Q: What does PBEsol give for a 4-atom Ru cluster on clean beta-phase Mo$_{2}$N(001) (remark: the same calculation in r2SCAN+rVV10 missed its lab check; reactions weren't searched for, so a lower one may exist)?
A: The ΔE (surface-bond-breaking vs lowest-energy intact configuration) is -1.06 eV.

Q: What does r2SCAN give for an iridium interstitial in wurtzite gallium nitride (most stable geometry for each charge state) (remark: not checked against measurements)?
A: The relaxation volume (charge state +3, electron reservoir at the VBM) is 17.7 Å³, the relaxation volume in charge state +3 with the Fermi level at the conduction band minimum is 34.8 Å³, the linear strain dependence of the formation energy under in-plane biaxial tension on (001), defect charge +3, Fermi level pinned at the valence band edge is -492 meV/% and the formation energy change per unit tensile strain under [100] uniaxial stress, q = +3, E$_{F}$ at the valence band maximum is -166 meV/%.

Task: estimate the a mean-field microkinetic model on r2SCAN+rVV10//rev-vdW-DF2 (worse than guessing on published processes) result for thermal ALD of RuAl on Al-terminated RuAl(100) from RuCp2, then Al(N(CH3)2)3, then H2 (doses: 10 Pa for 2 s then 100 Pa for 10 s then 100 Pa for 10 s, with 5 s purges) (remark: this model missed its lab check; the model has no sink for the precursor's carbon, so any that stays limits growth; no growth of RuAl, with solid C favoured; that may be false, as this functional puts deposition too far uphill; not yet steady).
Answer: net Al growth per cycle at 200 °C 0.043 atoms/nm² and net Ru growth per cycle at 200 °C 0.00 atoms/nm²

Q: What does RPBE//r2SCAN+rVV10 give for the reaction O-H* + SiH2I2 → O-SiH2I* + HI (first ligand exchange) on hydroxylated α-Al2O3(0001), with 15.3 bridging OH per nm² (1.37 nm² cell) (remark: not checked against measurements)?
A: The binding energy before reaction (negative if bound) is 0.46 eV, the energy of the separated products relative to the separated reactants is 0.43 eV and the reaction energy ΔE, separated reactants → separated products, at the most favorable site found is 0.24 eV.

Q: What does r2SCAN give for amorphous SiO$_{2}$ with one added Fe atom (charge state q = +2, lowest-energy site per supercell, averaged over supercells) (remark: this method missed its lab check; a learned potential made the glass)?
A: The nearest-neighbor distance of Fe is 1.96 Å.

Task: estimate the LAK + Boltzmann transport with a constant mean free path result for rutile tantalum dioxide (No. 136) (r2SCAN-optimized geometry) (remark: the same calculation in r2SCAN missed its lab check; the lattice has imaginary phonons at 295 K in one or more functionals; so anisotropic that a polycrystal's value can lie far from the mean).
Answer: ordinary low-field Hall coefficient R$_{H}$ for B ∥ a at 295 K (negative for electrons) -2.54 ×10⁻¹⁰ m³/C, low-field ordinary Hall coefficient R$_{H}$ at 295 K for B ∥ c -5.87 ×10⁻¹⁰ m³/C and directionally averaged low-field Hall coefficient R$_{0}$ at T = 295 K -3.65 ×10⁻¹⁰ m³/C

Task: estimate the LAK on r2SCAN geometries result for an O atom (bonded to 1 In and 3 Zn; 3.35 Å from the defect) at an O vacancy holding one H (charge +1; as H on metal; the missing O was bonded to 2 In and 2 Zn; nearest metals Zn at 1.9 Å, In at 2.1 Å, In at 2.9 Å, Zn at 3.1 Å and Ga at 3.1 Å) in amorphous InGaZnO_x (In/Ga/Zn molar ratio 3/1/2) (remark: such values missed their lab check; a learned potential made the glass; the sign means little, as η is near 1).
Answer: ¹⁷O quadrupolar coupling constant C_Q -2.65 MHz

Q: What does HSE06 on r2SCAN geometries give for In-doped SiGe (F-43m, 8.7×10²⁰ cm⁻³, 3.7% of Si sites substituted) (ordered alloy supercell, periodic charge-neutral doping, pristine r2SCAN lattice constants, SOC not included) (remark: not checked against measurements)?
A: The CBM-referenced L-valley energy of the dopant-free host is 0.430 eV and the L-valley energy shift with respect to the CB edge due to doping is 0.009 eV.

Q: What does r2SCAN+rVV10 give for a single Ir adatom on Ir(111) with Pt in a quarter of its top layer (remark: the added element's arrangement is assumed)?
A: The distance to the closest Ir atom at the transition state for the easiest surface hop is 2.36 Å, the elevation above the unadsorbed surface's outermost atom at the activated state of the easiest hop is 1.88 Å, the Bader charge at the saddle point for the most favorable hop is 0.00 e and the abs(m$_{s}$) of the adatom from Hirshfeld partitioning, saddle point of the lowest-barrier hop is 1.34 Bohr magnetons.

Task: estimate the ωB97M-V//ωB97X-D3(BJ) result for the gas-phase dissociation CHCl=CHCl⁻ (much stretched) → CHClCH + Cl⁻ (parent molecule: (Z)-1,2-dichloroethylene) (remark: not checked against measurements).
Answer: dissociation energy D_0 0.52 eV

Q: What does r2SCAN give for MoSi$_{2}$ (molybdenum disilicide) (No. 139) (C11b-type, [110] compression, transverse and shear stresses relaxed) (remark: past the first instability in r2SCAN)?
A: The E$_{strain}$ at 16% compressive strain is 636.7 meV per atom, the E$_{strain}$ at 18% compressive strain is 810.2 meV per atom, the E$_{strain}$ at 19% compressive strain is 898.9 meV per atom and the E$_{strain}$ at 20% compressive strain is 984.4 meV per atom.

Q: What does optB88-vdW//rev-vdW-DF2 give for CH$_{3}$NH adsorbed on the Si-terminated Mo$_{3}$Si(110) surface (remark: the same calculation in rev-vdW-DF2 missed its lab check)?
A: The formation energy relative to CH$_{4}$(g), NH$_{3}$(g) and H$_{2}$(g) is -0.06 eV.